Q: What does r²SCAN give for Pt$_{4}$SSe$_{4}$Te$_{3}$ (space group Pm)?
A: The density of states N(E) averaged over approximately E$_{F}$ ± 0.4 eV is 0.460 states/eV per atom.

Task: estimate the DFT-LDA result for GaAl$_{3}$P$_{3}$As (space group R3m).
Answer: calculated lowest direct band-gap energy E$_{dir}$ 1.667 eV